First-principles data

formula; space group; system; theory; remark; result
monoclinic scandium(III) selenide; C2/m; Cl_{Se} center (site 1 of 2), 1/18 substitution; r2SCAN-L; doubtful: it includes the strain energy of another functional's geometry; ΔE_sub -0.39 eV
LaCoC; P42/mmc; neutral C-on-Co antisite, 24-atom cell, from the pure elements; DFT (PBEsol); -; formation energy E_f 1.24 eV
orthorhombic Ag₃SbTe₄; Pmn2₁; Hf_{Sb} center, 1/4 substitution; DFT (PBEsol); -; ΔE_sub -1.51 eV
orthorhombic ScCuZrSe₄; Imma; Ti_{Sc} center, 1/4 substitution; HSEsol; -; calculated HOMO-LUMO energy gap ΔE_HL 0.000 eV